First-principles data

- AgAuPdLa (R3m), (11-20)-oriented surface, slab thickness = 11.5 Å: r2SCAN meta-GGA nearest-neighbor distance averaged over all atoms 2.806 Å, slab thickness d between the centres of the outermost atoms 9.384 Å, minimum nearest-neighbour distance 2.668 Å
- NbMo, (110) film, about 9 Å thick, with Ta for the outermost Nb: DFT (PBEsol) nearest-neighbor distance averaged over all atoms 2.667 Å, geometric thickness (center to center of the outermost atoms) 6.756 Å, nearest-neighbor distance between a substituted site and the rest of the film 2.731 Å